First-principles data

- Ba5Se4Br [Immm]: r2SCAN+rVV10 states at the Fermi level 0.26 per eV per atom
- Al₄SiC₄ [P6₃mc, hexagonal]: r2SCAN mean Bader basin volume (Al) 4.3 Å³, mean Bader basin volume (Si) 5.1 Å³, mean Bader basin volume (C) 19.6 Å³